Computed values

According to rev-vdW-DF2, the band of the Si-O stretch of O bonded to Hf and Si (mixed with the O-C stretch of CH3 bonded to O; one mode per cell) at the reacting site after the step O-H* + Hf(OMe)4 → O-Hf(OMe)3* + MeOH on α-cristobalite SiO2(101) with 4.9 single silanols per nm² (1.6 nm² cell) (remark: such values missed their lab check in r2SCAN+rVV10; the product may have lower forms) has a harmonic frequency of 1012 1/cm.